At the r2SCAN+rVV10 level, CuGe2Se4 (P-42m, No. 111) shows a states at the Fermi level per eV per atom of its element (Cu 3d) of 0.12, a states at the Fermi level per eV per atom of its element (Ge 4s) of 0.26, a states at the Fermi level per eV per atom of its element (Ge 4p) of 0.18 and a states at the Fermi level per eV per atom of its element (Se 4p) of 0.29.